Calculated properties

We ran r2SCAN on YAg2Ga2 (I4/mmm) and found that its absorption of a small sphere in water (400 to 700 nm) is 27 μm²/μm³ and its absorption of a small sphere in water (700 to 1350 nm) is 5.1 μm²/μm³. When MnSO3·3H2O (P2_1/c) is calculated with r2SCAN+U+rVV10, the hole density of states mass is 17 m_e, the effective density of valence states at 300 K is 1.8e+21 per cm³ and the distance to the next valence band of its spin is 0.00 eV. We ran r2SCAN on Ba3SrPt2O9 (P-3m1) and found that its electrons per atom (filled shells, Ba 5p) is 5.9, its band centre from the Fermi level (filled shells, Ba 5p) is -11.47 eV, its electrons per atom (filled shells, Pt 5d) is 7.3, its band centre from the Fermi level (filled shells, Pt 5d) is -4.70 eV, its electrons per atom (filled shells, O 2p) is 5.1 and its band centre from the Fermi level (filled shells, O 2p) is -2.69 eV. We ran r2SCAN on Ag2Zn9Al (P4/mmm) and found that its nearest neighbours (Ag–Zn) is 2.74 Å, its nearest neighbours (Zn–Al) is 2.74 Å and its nearest neighbours (Zn–Zn) is 2.74 Å. We ran r2SCAN+U on FePtO4 (I4_1md) and found that its mean Bader basin volume (Fe) is 7.5 Å³, its mean Bader basin volume (Pt) is 11.8 Å³ and its mean Bader basin volume (O) is 11.2 Å³. When Pd(AsF6)2 (P-1) is calculated with HSE06, the calculated least direct gap is 4.29 eV. We ran r2SCAN+U on Mn3VO8 (Cmc2_1) and found that its mean Bader charge (Mn) is 2.00 e, its mean Bader charge (V) is 2.25 e and its mean Bader charge (O) is -1.03 e. We ran r2SCAN on La2PdPt2 (Immm) and found that its plasma frequency is 4.17 eV, its rms Fermi velocity is 5.31 ×10⁵ m/s, its resistivity times mean free path is 16.0 ×10⁻¹⁶ Ω m², its lowest plasma frequency is 3.59 eV, its highest plasma frequency is 4.58 eV and its resistivity times mean free path along best axis is 13.5 ×10⁻¹⁶ Ω m². We ran r2SCAN+U+rVV10 on Cs2Ag2MnBr6 (R-3m) and found that its electron density of states mass is 0.29 m_e, its effective density of conduction states at 300 K is 3.9e+18 per cm³, its distance to the next conduction band of its spin is 1.12 eV, its hole mass is 1.3 m_e, its hole density of states mass is 2.4 m_e and its effective density of valence states at 300 K is 9.1e+19 per cm³. When Y2As (Cmcm) is calculated with r2SCAN+rVV10, the mean Bader basin volume (Y) is 21.2 Å³ and the mean Bader basin volume (As) is 34.0 Å³. When LaZnAsN (R3m) is calculated with r2SCAN, the mean Bader charge (La) is 1.85 e, the mean Bader charge (Zn) is 0.61 e, the mean Bader charge (As) is -0.86 e and the mean Bader charge (N) is -1.59 e. We ran r2SCAN + spin-orbit coupling on La6FeAl2 (P-62m) and found that its magnetic anisotropy constant is 0.037 MJ/m³ and its magnetic anisotropy energy is 0.064 meV per magnetic atom. When Li2MnCr(PO4)2 (P21/m) is calculated with r2SCAN+U, the nearest neighbours (P–O) is 1.52 Å, the nearest neighbours (Cr–O) is 2.03 Å, the nearest neighbours (Li–O) is 2.10 Å and the nearest neighbours (Mn–O) is 2.13 Å. When Ba2Pt3Si5 (Ibam) is calculated with r2SCAN, the interband ε2 (0.5 eV) is 94, the interband ε2 (0.75 eV) is 53, the interband ε2 (1 eV) is 35, the interband ε2 (1.25 eV) is 24, the interband ε2 (1.5 eV) is 16 and the interband ε2 (2 eV) is 14. When Sc2Mn4Fe3C3 (C2/c) is calculated with r2SCAN, the plasma frequency is 1.32 eV, the rms Fermi velocity is 1.33 ×10⁵ m/s, the resistivity times mean free path is 40.1 ×10⁻¹⁶ Ω m², the lowest plasma frequency is 1.10 eV, the highest plasma frequency is 1.47 eV and the resistivity times mean free path along best axis is 34.4 ×10⁻¹⁶ Ω m². When BaCu2As4 (Fddd) is calculated with r2SCAN, the states at the Fermi level per eV per atom of its element (Ba 5d) is 0.16, the states at the Fermi level per eV per atom of its element (Cu 3d) is 0.11, the states at the Fermi level per eV per atom of its element (As 4s) is 0.028 and the states at the Fermi level per eV per atom of its element (As 4p) is 0.27.